Simulation summary

Q: What does RPBE ΔSCF on r2SCAN+rVV10 geometries give for a surface Ru atom (bonded to 6 Al and 4 Ru, and to C and W of the adsorbate; 0.1 Å above the adsorbate-free surface's top heavy atom; one of 2 alike) beside reacted W(CO)6 (split into C4O4W (on Al and Ru) and 2 × CO (on Ru)) on bare RuAl(110) (coverage 1.00 per nm²) (remark: its lab check passed, but had no case like this; its calibration, in a metal, may not carry over; other products may be lower)?
A: The ruthenium 3d5/2 electron binding energy below the Fermi level after calibration against a single experimental peak is 279.17 eV.

Q: What does r2SCAN+rVV10 give for a 2-atom Au cluster on bare wurtzite ZnO(10-10) (unreacted with the surface) (remark: this method missed its lab check)?
A: The energy of the heaped or upright form less the flat-lying form is 0.91 eV.

Q: What does TASK on r2SCAN geometries give for the prism-plane stacking fault with (11-20) fault plane in germanium (Ge) (P63/mmc, hexagonal) (fault vector 1/2[1-101], fault spacing 30 Å) (remark: not checked against measurements)?
A: The calculated band-gap shrinkage is 0.059 eV, the valence band maximum relative to that of the perfect crystal is 0.036 eV and the conduction band minimum relative to that of the pristine bulk is -0.023 eV.

Task: estimate the hybrid DFT (HSE06) result for a missing O atom (v_O) in hafnon (hafnium silicate) (charge -1, spin 1/2, about Cs symmetry, nucleus: O with 1 Si at 1.59 Å and 2 Hf at 2.02 to 2.76 Å, 2.76 Å from the atom with the most spin) (remark: this charge is never the stable one).
Answer: net p-electron spin within the atom's projector augmented-wave sphere 0.007 electrons

Task: estimate the PBEsol at r2SCAN's lattice result for the P-Zr pair (P_Si–Zr_Si) in low quartz (silica) (charge state +1, C1 symmetry).
Answer: ⟨d(P–O)⟩ over 4 O neighbors of the defect P 1.541 Å

Task: estimate the RPBE//rev-vdW-DF2 result for the reaction Ti(HBr)(NH2)Br3* → Ti(NH2)Br3* + HBr* on N/Ti-terminated TiN(100) (remark: a bond is so stretched that an adsorbate may be little more than its pieces; freeing the products takes more than this barrier; only an estimate, as no saddle converged; a reactant or product has no intact minimum; the top lies below the separated reactants or products).
Answer: transition-state energy relative to the adsorbed reactant -0.10 eV

Task: estimate the transition-state theory on optB88-vdW//r2SCAN+rVV10 result for the reaction MoO2Cl2 → MoO2Cl* + Cl* at a full inhibitor layer of ethanol (bound by EtOH → C2H5O* + ½ H2; 5.7 per nm²) on bare Ru(0001) surface (in-plane cell area 1.57 nm², pressure of the gas 10 Pa) (remark: not checked against measurements; from a constrained structure, not a true saddle; the adsorbed precursor is ionized, so this holds only at about one per cell; the inhibitors move aside, over an unknown barrier; the top may be a constrained point on the way into the layer; with estimated vibrations).
Answer: log10 of the site-normalised net rate (s⁻¹) at 250 °C, parallel reactions not considered -1.0, log10 of the site-normalised net rate (s⁻¹) at 400 °C, parallel reactions not considered -1.4 and log10 of the site-normalised net rate (s⁻¹) at 550 °C, parallel reactions not considered -3.4

Task: estimate the PBE0-D3(BJ) result for the gas-phase reaction GaF2 → GaF + F (remark: not checked against measurements).
Answer: bond dissociation enthalpy, ΔH_298 282.4 kJ mol⁻¹ and ΔS_rxn at 298 K and 1 bar 108 J/(mol K)

Q: What does r2SCAN-D4//ωB97X-D3(BJ) give for the gas-phase bond fission of PtCl4 yielding PtCl3 + Cl (remark: not checked against measurements)?
A: The bond dissociation energy at 0 K is 2.25 eV.

Task: estimate the DD-PBE0 result for the O-site N dopant in amorphous InGaZnO (In/Ga/Zn = 10/1/1) (O site, d(In–O) = 2.09, 2.15, 2.18 Å in the defect-free cell) (remark: a learned potential made the glass; not checked against measurements, and a related check on crystals missed; one site in one model).
Answer: (+1/−1) transition level below the conduction band 0.71 eV and (+1/−1) transition level above the valence band 2.05 eV

Q: What does scalar-relativistic MP2 give for the isolated neutral Mg–Kr diatomic system (lowest state identified, atoms colliding head-on, vs. initial relative kinetic energy) (remark: not checked against measurements)?
A: The apsis of the collision at 1000 eV is 0.4825 Å and the apsis of the collision at 3000 eV is 0.3153 Å.

Task: estimate the LAK on r2SCAN geometries result for an O atom (bonded to 4 In at 2.14 to 2.32 Å) in amorphous In2O3 (sample 2, generated by quenching, no defect introduced) (remark: such values missed their lab check; a learned potential made the glass; the sign means little, as η is near 1).
Answer: C_Q(¹⁷O) -1.52 MHz

Q: What does LDA on PBEsol geometries give for randomly placed C atoms on Si sites in CoSi (P213) (3.1 per 100 lattice sites, or 6% of the Si sites)?
A: The DOS at EF is 0.22 states/(eV atom).

Task: estimate the RPBE//r2SCAN+rVV10 result for the reaction OH(surface) + 1/2 F2(g) → F(surface) + 1/2 O2(g) + 1/2 H2(g) on β-Ga2O3(010) prehydroxylated to 5.8 terminal and 5.8 bridging OH per nm² and then modified by exchanging 11.6 OH per nm² for F (1.37 nm² surface cell) (remark: not checked against measurements; a rebuilt layer, which a real surface needn't reach).
Answer: average reaction energy from zero to this coverage -0.53 eV

Task: estimate the r2SCAN-D4//ωB97X-D3(BJ) result for gaseous SiMe3(NMe2) (name: (dimethylamino)trimethylsilane (DMATMS)) (remark: not checked against measurements).
Answer: VIE 7.72 eV and ionization energy (adiabatic) 7.24 eV

Q: What does LAK on r2SCAN geometries give for a Ga atom (bonded to 4 O; 3.71 Å from the defect) at an O vacancy holding two H (charge +2; as one H on metal and a hydroxyl; the missing O was bonded to 3 In and 1 Ga; nearest metals In at 2.1 Å, In at 2.2 Å, Ga at 2.3 Å, In at 2.4 Å and Ga at 3.4 Å) in amorphous InGaZnO4 (remark: such values missed their lab check; a learned potential made the glass)?
A: The ⁷¹Ga quadrupole coupling constant (C_Q) is -19.0 MHz.

Q: What does rev-vdW-DF2 give for solid Yb(bipy)(S2CNEt2)3 (P21/c molecular crystal with 4 formula units in the primitive unit cell)?
A: The mass density is 1.683 g/cm^3 and the unique-axis length is 10.475 Å.

Q: What does r2SCAN+rVV10 give for polar orthorhombic (Pca21) ZrO2 with Nd on 6.25% of the cation sites and compensating vacancies on 1.56% of the O sites ((111) film at 0% biaxial strain, one quasi-random Zr30Nd2O63 cell, single domain, axis 1 the long one and 3 along the polarization as counted from fluorite) (remark: not checked against measurements)?
A: The C44 is 81 GPa, the C55 is 76 GPa and the C66 is 108 GPa.

Task: estimate the r2SCAN + a Boltzmann size-effect model result for Ca2Pd3Ge (R-3m, rhombohedral) ((10-11) single crystal, in-plane transport perpendicular to [01-1-1], fully diffuse surface scattering (p = 0)) (remark: not checked against measurements; its bulk resistivity comes from a calculation that missed its lab check).
Answer: 295 K resistivity of a square nanowire, 5 nm × 5 nm cross-section 68.0 μΩ cm, 295 K resistivity of a square nanowire, 10 nm × 10 nm cross-section 41.4 μΩ cm and 295 K resistivity of a square nanowire, 20 nm × 20 nm cross-section 27.9 μΩ cm

Q: What does DFT (r2SCAN) give for Bi on Ir's site at the intrinsic stacking fault on (111) in Ir (Fm-3m)?
A: The QTAIM charge of Bi in the site adjacent to the fault plane is 0.93 e, the nearest-neighbour distance of Bi at the site closest to the fault plane is 2.792 Å, the Q_Bader(Bi), far from the fault is 0.94 e, the nearest-neighbor distance of Bi far from the fault is 2.78 Å and the ΔV_rel at a site remote from the fault plane is 8.4 Å^3.

Q: What does scalar-relativistic MP2 give for the isolated neutral Be–Ag diatomic system (lowest electronic state found, relative to the separated-atom limit) (remark: not checked against measurements)?
A: The E_int at R = 1.5 Å is 2.361 eV, the E_int at R = 1.6 Å is 0.922 eV, the E_int at R = 1.8 Å is -0.638 eV and the E_int at R = 2 Å is -1.185 eV.

Q: What does hybrid DFT (HSE06) give for Fe at the Al position (Fe_Al) in alpha-aluminum oxide (R-3c, rhombohedral) (charge -1, spin 2, about C1 symmetry, nucleus: O with 3 Al at 1.80 to 1.91 Å and 1 Fe at 2.01 Å, 2.01 Å from the atom with the most spin)?
A: The net p-electron spin within the atom's projector augmented-wave sphere is 0.029 electrons.

Q: What does DFT (r2SCAN) give for Nb3S4 (P63/m, hexagonal)?
A: The a is 9.649 Å and the length of lattice vector c is 3.386 Å.
In the lab, it shows a = 9.581, c = 3.375 Å (hexagonal).

Q: What does ωB97M-V/SMD//B3LYP-D4 give for the aqueous-phase oxidation of Ge(SiH3)(OH)2-SiH3 (a cluster representing SiGe) at the Ge-Si bond by the HO2⁻ ion (no further explicit waters, etchant at 1 mol/L, an alternative to the lowest path found, multistep oxidation) (remark: this method missed its lab check; with so few waters the separated reactants lie too high, so the etchant seems too reactive; ωB97M-V's barriers for Ge and SiGe are far above those from measured etch rates)?
A: The effective activation Gibbs energy at 25 °C (maximum rise above the lowest preceding minimum, reactants included) is 38.6 kJ mol⁻¹.